unsupported 8-cation-layer ZrO2 (110) slab cleaved from the tetragonal P42/nmc phase, Miller indices based on a 3.6 × 3.6 × 5.2 Å unit cell, relaxed in-plane lattice constants, areas taken before relaxation, unpassivated
functional: r2SCAN+rVV10
remark: not checked against measurements
average surface M–O_2c bond length: 2.03 angstrom
avg. Bader charge of surface O (CN = 2): -1.27 e
average surface M–O_4c bond length: 2.25 angstrom
avg. Bader charge of surface O (CN = 4): -1.34 e